DFT results

At the LDA level, a film, in (010) orientation, of Ca2AlSi (thickness t ≈ 11 Å (ordered-cell indices)) shows a density of states within about 0.2 eV of the Fermi level of 0.479 states/eV per atom.
According to r²SCAN+SOC, the (100) IrB surface [P4/nmm, #129] (d_slab = 12.8 Å) has a density of states within about 0.2 eV of the Fermi level of 0.385 states/eV per atom.
At the r²SCAN+D3(BJ) level, an atomically thin sheet of 1T-TiTe2 [P-3m1, #164] (layer count 3) shows a density of states within about 0.2 eV of the Fermi level of 0.399 states/eV per atom.
According to HSE06, SrAg3Ga [I4mm, #107] has a density of states within about 0.2 eV of the Fermi level of 0.397 states/eV per atom.
At the r²SCAN+rVV10 level, an atomically thin sheet of Hf3Se2 [I4/mmm, #139] (layer count 3) shows a density of states within about 0.2 eV of the Fermi level of 0.288 states/eV per atom.
According to r²SCAN, the (110) Mn2CoSn surface [F-43m, #216] (d_slab = 8.4 Å) has a density of states within about 0.2 eV of the Fermi level of 0.492 states/eV per atom, a spin polarisation near the Fermi level of -11.33 % and a largest spin moment on one atom of 3.933 μB.
At the HSE06 level, the (001) Rh2Ga5 surface [C2/c, #15] (d_slab = 10.7 Å) shows a density of states within about 0.2 eV of the Fermi level of 0.230 states/eV per atom.
At the r²SCAN level, the (10-10) surface of Sr3RhIn3Sn2 [P-62m] (13.3 Å film) shows a density of states within about 0.2 eV of the Fermi level of 0.619 states/eV per atom.
According to r²SCAN+D3(BJ), an atomically thin sheet of MoReS3Te [Pmn2_1, #31] (1 layer thick) (remark: doubtful: the differences between the cells may be largely numerical noise or rounding) has a density of states within about 0.2 eV of the Fermi level of 0.624 states/eV per atom.
According to LDA, HgZnSeTe [Pmn2_1, #31] has a density of states within about 0.2 eV of the Fermi level of 0.018 states/eV per atom.
According to HSE03, the (110) PdNi2Al3 surface [P4/mmm, #123] (d_slab = 10.3 Å) has a density of states within about 0.2 eV of the Fermi level of 0.337 states/eV per atom.
According to LDA, the (100) ZrCoCu2 surface [I4/mmm, #139] (d_slab = 5.4 Å) has a density of states within about 0.2 eV of the Fermi level of 1.103 states/eV per atom, a spin polarisation near the Fermi level of -53.05 % and a largest spin moment on one atom of 0.953 μB.
According to r²SCAN, the (110) WNi3Zn2 surface [P4/mmm, #123] (d_slab = 7.5 Å) has a density of states within about 0.2 eV of the Fermi level of 0.655 states/eV per atom.
According to LDA, the (110) Pt5Pd surface [P4/mmm, #123] (d_slab = 7.8 Å) has a density of states within about 0.2 eV of the Fermi level of 1.780 states/eV per atom.
According to HSE06, the (110) FeCoNi4 surface [Pmm2, #25] (d_slab = 4.0 Å) has a density of states within about 0.2 eV of the Fermi level of 0.227 states/eV per atom and a largest spin moment on one atom of 3.323 μB.
According to HSE06, the (110) surface of PdNi3B2 [Fmm2] (3.7 Å film) (remark: doubtful: the cells may differ in a second way, such as a distortion that only some of them made, so their differences needn't come from the stated change) has a density of states within about 0.2 eV of the Fermi level of 0.449 states/eV per atom.
At the PBEsol level, the (010) ZnAl3 surface [C2/m, #12] (d_slab = 7.0 Å) shows a density of states within about 0.2 eV of the Fermi level of 0.411 states/eV per atom.
According to LDA, the (110) V4CrMn surface [P4/mmm, #123] (d_slab = 8.1 Å) has a density of states within about 0.2 eV of the Fermi level of 1.081 states/eV per atom.
At the HSE06 level, the (11-20) CrZrCN surface [R3m, #160] (d_slab = 7.9 Å) (remark: not the ground state) shows a density of states within about 0.2 eV of the Fermi level of 0.164 states/eV per atom, a spin polarisation near the Fermi level of -26.93 % and a largest spin moment on one atom of 2.350 μB.
At the r²SCAN+D3(BJ) level, an atomically thin sheet of HfZrTa2Se8 [C2/m, #12] (1 layer thick) shows a density of states within about 0.2 eV of the Fermi level of 0.365 states/eV per atom.
At the PBEsol level, the (100) ScTi2PtN surface [I4/mcm, #140] (d_slab = 11.4 Å) shows a density of states within about 0.2 eV of the Fermi level of 0.663 states/eV per atom.
At the HSE06 level, the (100) Mg5Zn4 surface [I4/mmm, #139] (d_slab = 17.5 Å) shows a density of states within about 0.2 eV of the Fermi level of 0.342 states/eV per atom.
At the HLE17 level, the (10-10) Y3PdZn3Si2 surface [P-62m, #189] (d_slab = 11.7 Å) shows a density of states within about 0.2 eV of the Fermi level of 0.541 states/eV per atom.
According to vdW-DF3-opt1, the (010) HfTa2C2 surface [Immm, #71] (d_slab = 4.3 Å) has a density of states within about 0.2 eV of the Fermi level of 0.629 states/eV per atom.
According to PBEsol, a film, in (110) orientation, of Ti3V (slab thickness of about 11 Å) (remark: doubtful: the average over energy may be far from the value at the Fermi level itself, and can even change the other way) has a density of states within about 0.2 eV of the Fermi level of 1.443 states/eV per atom.
According to r²SCAN, the (110) Sc4CoCu3 surface [P4/mmm, #123] (d_slab = 6.7 Å) has a density of states within about 0.2 eV of the Fermi level of 0.811 states/eV per atom, a spin polarisation near the Fermi level of -2.13 % and a largest spin moment on one atom of 1.408 μB.
At the TM level, Hf6AlAs2 [P-62m, #189] shows a density of states within about 0.2 eV of the Fermi level of 0.288 states/eV per atom.
At the r²SCAN level, the (110) Sn surface [Pa-3, #205] (d_slab = 6.4 Å) (remark: doubtful) shows a density of states within about 0.2 eV of the Fermi level of 0.538 states/eV per atom.
At the LDA level, the (001) surface of Ba3Au4Cu2 [C2/m] (8.7 Å film) (remark: doubtful) shows a density of states within about 0.2 eV of the Fermi level of 0.332 states/eV per atom.
According to r²SCAN, the (101) PdAuIn4 surface [P4/mmm, #123] (d_slab = 14.9 Å) has a density of states within about 0.2 eV of the Fermi level of 0.414 states/eV per atom.
According to optPBE-vdW, CaTaIr [P4/nmm, #129] has a density of states within about 0.2 eV of the Fermi level of 0.667 states/eV per atom.
According to vdW-DF-cx, a (010) film of BaSr2FeO5 (about 12 Å thick (on the ordered crystal's own axes), with S for the outermost O) (remark: doubtful) has a density of states within about 0.2 eV of the Fermi level of 0.302 states/eV per atom and a spin polarisation near the Fermi level of -54.30 %.